- otherwise H-covered Ge(110), reaction GeCl2(g) → GeCl2* (addition to dangling bonds; the Ge atom bridges the two sites) at two bonded surface atoms (bare Ge and bare Ge), 1.36 nm² cell: RPBE//r²SCAN+rVV10 (remark: r2SCAN+rVV10 missed its lab check on barriers; a barrierless path may exist; a lower path may exist) activation barrier (from the adsorbed state) 0.19 eV, transition-state energy (relative to the separated reactants) 0.00 eV, reverse barrier -0.01 eV
- Ga2O3 in the amorphous state, Ga atom (bonded to 5 O; 2.64 Å from the defect) (the higher in coupling of 2 such) at an O vacancy holding two H (charge +2; as one H on metal and a hydroxyl; the missing O was bonded to 3 Ga; nearest metals Ga at 1.7 Å, Ga at 2.1 Å, Ga at 2.9 Å, Ga at 3.3 Å and Ga at 3.4 Å): LAK on r²SCAN geometries (remark: such values missed their lab check; a learned potential made the glass) quadrupole coupling C_Q of ⁷¹Ga -13.3 MHz
- bare Mo(110), ordered monolayer of the phosphonic acid C11H26NO3P (R-PO(OH)2 → RPO3H* + ½ H2, R = 11-aminoundecyl), 4.77 molecules per nm², 1 per cell: rev-vdW-DF2 (remark: this kind of calculation missed its lab check) monolayer thickness (from the uncoated surface's top atom to the molecules', not counting H) 15.8 Å
- the aqueous oxidation of the In-P bond of In(OH)2(H2O)-PH2 (a cluster model of InP) by H2O2, 4 further explicit waters, etchant at 1 mol/L, multistep oxidation: LC-ωPBE-D3(BJ)/SMD//B3LYP-D4 (remark: this method missed its lab check; includes the metal's uptake of water; the metal may hold too few waters) Gibbs energy of the product complex relative to the separated reactants (25 °C) -410.5 kJ/mol
- monoclinic ZrO2(010) slab contacted on both sides by TiN(001), with a surplus of 5.5 O atoms nm⁻², O atom (bonded to 1 Ti at 1.95 Å and 2 Zr at 1.99 to 2.49 Å; 2.8 Å from the defect's centre; 2.0 Å into the monoclinic ZrO2(010) from the electrode's outer plane) at F on N's site (in the electrode's outer plane) in a stack: r²SCAN ΔSCF (remark: atoms' shifts narrowly missed their lab check; one small model of the interface) core-level O 1s binding-energy shift (relative to the same atom without the defect) -0.33 eV
- W-for-Ni substitution at the (011) twin interface in MnP-type NiSi, segregation site: most compressed Ni, boundary area per solute atom = 0.66 nm²: r2SCAN meta-GGA (remark: not checked against measurements) segregation energy from a substitutional site in bulk NiSi (negative if bound) 0.29 eV
- polar orthorhombic HfO2 (space group 29) with cation-site Y at 6.25% and compensating O vacancies on 1.56% of the O sublattice, (001)-oriented film at -3% epitaxial strain, biaxial, one Hf30Y2O63 special quasirandom structure, uniform switching in which polar layers become spacers and vice versa: r2SCAN meta-GGA (remark: the same calculation in r2SCAN+rVV10 missed its lab check; real films switch at far lower fields) intrinsic coercive field from the path's steepest slope (forward) 15.2 MV/cm, intrinsic coercive field from the path's steepest slope (backward) 11.7 MV/cm
- an antiparallel bilayer of H-WTe2 on PtS2 sliding from AbC AcA to AbC BaB stacking, sites lettered from the bottom, anions in capitals, strained to a common lattice: rev-vdW-DF2 (remark: not checked against measurements) lattice constant 3.539 Å, change in the electrostatic potential step (vacuum above minus below) -200.8 mV, switchable 2D polarization (half the magnitude of the change in the vertical dipole per area) 0.889 pC/m